| formula | symmetry | system | method | remark | result |
|---|---|---|---|---|---|
| gaseous WCl3⁻ | - | anion of: tungsten trichloride | ωB97M-V//ωB97X-D3(BJ) | - | spin multiplicity of the ground state 5 |
| bare Rh(111) slab | - | Cl atom (bonded to 3 Rh of the surface) of reacted HCl (split into Cl (on Rh) and H (on Rh)), surface concentration Γ = 1.01 nm⁻² | r2SCAN+rVV10 | other products may be lower | shortest Cl(adsorbate)–Rh(surface) bond length 2.41 angstrom; largest Cl(adsorbate)–Rh(surface) bond distance 2.42 angstrom; z − z(top heavy atom of the adsorbate-free surface) 1.9 angstrom |
| an O vacancy in amorphous In-Ga-Zn oxide (In:Ga:Zn = 2:1:1) | - | - | HSE06 (relaxed in HSE06) | a learned potential made the glass; not checked against measurements | sample-to-sample standard deviation of the long-range migration barrier out of the deepest site, charge state +2 0.21 eV |
| non-crystalline Ga-Zn oxide of metal composition Ga:Zn = 1:5 | - | Zn atom (bonded to 4 O at 1.91 to 2.02 Å) (the highest in coupling of 3 such), defect-free, melt-quenched sample 1 | LAK on r2SCAN geometries | such values missed their lab check; a learned potential made the glass | electric quadrupole interaction constant C_Q(⁶⁷Zn) 24.2 MHz |
| V_O with two trapped H atoms in a-InGaZnO4 quenched at 3 K/ps | - | site mean | HISS | a learned potential made the glass; not checked against measurements; in r2SCAN it would probably ionise first at some sites | lowest barrier for a single H hop between metal atoms, charge state 0 0.90 eV; lowest single-hop energy barrier to rearrangement of two cation-bound H into one cation-bound H and an OH group at net charge 0 1.55 eV; minimum single-hop activation energy for 2 M–H → H2 (q = 0) 1.45 eV |
| gaseous SnMe3I | - | name: iodotrimethyltin | B2GP-PLYP-D3(BJ)//ωB97X-D3(BJ) | not checked against measurements; probably a little low, as the bonds to iodine come out too short | vertical electron detachment energy of the anion 1.83 eV |
| amorphous In-Ga-Zn-O (In:Ga:Zn = 5:1:3) | - | O atom (bonded to 2 In and 2 Zn; to 3 In and 1 Zn without the defect; 1.59 Å from the defect) at an O vacancy holding one H (charge +1; as H on metal; the missing O was bonded to 3 In and 1 Zn; nearest metals Zn at 1.6 Å, In at 2.1 Å, In at 2.6 Å, Zn at 3.0 Å and In at 3.0 Å) | r2SCAN | not checked against measurements; a learned potential made the glass; without the cell's charged background, about 0.2 eV higher per unit of positive charge; with the core hole its sign may differ | initial-state O 1s core-level binding energy shift relative to the O average in the defect-free film -0.25 eV; initial-state contribution to the O 1s binding energy shift, referenced to the same atom with no defect present 0.05 eV |
| Ru(dmbd)(CO)3 adsorbed on Al-terminated RuAl(100) | - | dmbd: 2,3-dimethylbutadiene | RPBE//rev-vdW-DF2 | the same calculation in rev-vdW-DF2 missed its lab check | adsorption energy (negative values indicate binding) 0.25 eV; formation energy relative to Ru(s), CH4(g), H2O(g) and H2(g) 12.44 eV |
| gallium(III) arsenide | F-43m | C_As at the As core of the Lomer edge dislocation, Burgers vector 1/2⟨110⟩, line along ⟨110⟩, glide plane (001), core structure: 5/7 ring, one defect per 16.0 Å of line | r2SCAN | the crystal between the cell's cores is strongly sheared | nearest-neighbour distance of C in the bulk, charge state -1 2.04 angstrom; net charge on the carbon atom from Löwdin population analysis, for the bulk defect with total charge -1 -0.75 e |
| amorphous In-Ga-Zn-O (In:Ga:Zn = 2:2:1) | - | O atom (bonded to 3 In at 2.06 to 2.10 Å), defect-free, melt-quenched sample 2 | r2SCAN with semicore states | such values missed their lab check; a learned potential made the glass | ¹⁷O quadrupole coupling constant (C_Q) 5.34 MHz |
| bare Mo(110) slab | - | Si atom (in SiH3; bonded to 3 H, and to 3 Mo of the surface) of the adsorbed product of the step SiH4 → SiH3* + H*, surface concentration Γ = 0.89 nm⁻² | r2SCAN ΔSCF on r2SCAN+rVV10 geometries | not checked against measurements; the product may have lower forms | Si 2p3/2 BE shift from Si with 4 bonded H neighbors in SiH4 vapor (WF of the adsorbate-free surface added) -2.77 eV; initial-state component of the Si 2p3/2 XPS chemical shift with respect to Si coordinated by 4 H in gaseous SiH4, after addition of the adsorbate-free substrate's work function 1.00 eV; core-hole relaxation component of the silicon 2p3/2 binding energy shift relative to Si bonded to 4 H in an isolated SiH4 molecule, vacuum-aligned by adding the work function of the adsorbate-free slab -3.77 eV |
| zinc-blende GaP | F-43m | Sb on Ga's site, with the pure elements as reservoirs | r2SCAN with HSE06 band edges | not checked against measurements | defect formation energy at mid-gap 3.15 eV; ground-state defect charge for EF − EV = Eg/2 1 e |
| non-crystalline In-Ga oxide of metal composition In:Ga = 3:1 | - | O atom (bonded to 3 In and 1 Ga at 1.86 to 2.27 Å), defect-free, melt-quenched sample 2 | r2SCAN | such values missed their lab check; a learned potential made the glass | ¹⁷O quadrupole coupling constant (C_Q) -1.90 MHz; asymmetry ηQ of the quadrupole coupling tensor 0.55 |
| methylated amorphous SiO2 (a model of SiOCH), with 2.8 Si-CH3 and 1.4 OH per nm² | - | reaction O-H* + Si2H6 → O-SiH3* + SiH4, 1.45 nm² cell | ωB97M-V//r2SCAN+rVV10 | not checked against measurements; one patch of a glass that a learned potential made; the slab may have a lower form | reaction energy from the separated reactants to the adsorbed products -1.36 eV; energy of the separated products relative to the separated reactants -1.22 eV; reaction energy for desorption of the gaseous product 0.13 eV |
| clean Ge0.875Sn0.125(001)-(2×1) with ain-plane = a_Ge (ε = −1.9%) | - | reaction SiH4(g) → SiH3* + H* (dissociative adsorption) at the two atoms of one dimer (bare Ge and bare Ge), 2.56 nm² surface cell | r2SCAN+rVV10 | this method missed its lab check on barriers; one random arrangement of the alloy | ΔE‡ (from the adsorbed state) 0.56 eV; ΔETS with reactants at infinite separation as reference 0.20 eV; reverse reaction barrier 1.72 eV; overall barrier height, largest energy difference between any state and a later, higher one 0.56 eV |
| gaseous InFCl | - | name: chlorofluoroindium | CCSD(T)//ωB97X-D3(BJ) | not checked against measurements | vertical IP 9.52 eV; adiabatic ionisation potential (AIP) 8.52 eV; vertical electron affinity EA_v 2.80 eV; adiabatic EA 3.30 eV; vertical electron detachment energy of the anion 3.73 eV |
| MgO | Fm-3m | vacancy on O's site, neutral | HSE06 | a lower structure may have been missed; this charge state may not be the stable one | d(vac–Mg) for the 6 Mg atoms closest to the vacancy 2.11 angstrom |
| O2/monolayer MoS2, freestanding | - | molecular adsorption, coverage 0.72 nm⁻² | HSE06-D3//r2SCAN+rVV10 | not checked against measurements | E_ads (negative for stable adsorption) -0.11 eV |
| adsorbed CH2NH on Si-terminated tetragonal WSi2(112) | - | - | rev-vdW-DF2 | - | change in zero-point energy upon adsorption 0.07 eV; total net Bader charge summed over the adsorbate atoms -1.31 e; change in work function due to adsorption of one adsorbate per 1.24 nm² -0.32 eV; upper end of the adsorbate's harmonic vibrational spectrum 3380 cm^-1 |
| vacuum-separated HfO2 (110) slab containing 4 cation planes and constructed from the nonpolar orthorhombic structure (space group Pbcn) | - | planes indexed using lattice constants 4.9, 5.7, 5.2 Å, after adsorption of 3 H2O on each face of the 39 Å² cell | r2SCAN on r2SCAN+rVV10 geometries | not checked against measurements | energy with respect to the bulk monoclinic (P21/c) phase and isolated H2O at 0 K -0.4 meV per cation; energy of the parent bulk crystal relative to the bulk monoclinic (P21/c) phase 92.7 meV per cation |
| bare Mo(110) versus amorphous SiO2 with 4.1 OH per nm² | - | initial uptake of tricarbonyl(cycloheptatriene)molybdenum after the inhibitor butylphosphonic acid (100 Pa; a full layer wherever it stays), precursor at 10 Pa | transition-state theory on r2SCAN+rVV10 (no better than guessing on published processes) | this method missed its lab check on sticking probabilities; first steps on ideal surfaces, not a film's selectivity; one patch of a glass that a learned potential made; the slab has a lower form; this approach missed its lab check on selectivity; uptake on Mo(110) is rough; uptake on SiO2 is rough | log10(R_Mo(110)/R_SiO2) for uptake at 150 °C -55.0; log10(R_Mo(110)/R_SiO2) for uptake at 250 °C -45.4; log10(R_Mo(110)/R_SiO2) for uptake at 350 °C -38.8 |
| wurtzite GaN | P63mc | Mg on Ga's site, charge 0, spin 1/2, about C1 symmetry, nucleus: Ga with 4 N at 1.91 to 1.96 Å, 3.8 Å from the atom with the most spin, mean of 2 alike | DD-PBE0 on HSE06 geometries | may not be the lowest state of this charge; the cell is far too small for this state | ⁶⁹Ga quadrupolar coupling constant CQ -11.3 MHz; Voronoi spin population of the atom -0.001 electrons |
| Si-substituted GaN (P63mc, N-site dopant fraction 1.39%, dopant density 6.1×10²⁰ cm⁻³) | - | periodic charge-neutral doping, pristine r2SCAN lattice constants, SOC not included | r2SCAN | not checked against measurements; the valence band edge is ill-defined | theoretical average majority-spin in-gap impurity band energy relative to the VBM 0.59 eV; theoretical offset from the valence band maximum to the bottom of the majority-spin in-gap dopant band 0.48 eV; theoretical E_top − E_VBM of the majority-spin in-gap impurity band 0.65 eV; electron occupancy of the in-gap impurity band in the majority-spin channel 100 %; Si-projected weight of the in-gap impurity band (majority spin) 21 %; contribution of the atoms neighboring Si to the majority-spin in-gap impurity band 25 % |
| wurtzite ZnO | - | (0001) film at +1% biaxial strain | r2SCAN+rVV10 | - | average Born effective charge of Zn perpendicular to the c axis 2.10 e; mean transverse (Born) effective charge Z*T of Zn for displacement and polarization along c 2.13 e; average Born effective charge of O perpendicular to the c axis -2.10 e; mean transverse (Born) effective charge Z*T of O for displacement and polarization along c -2.13 e |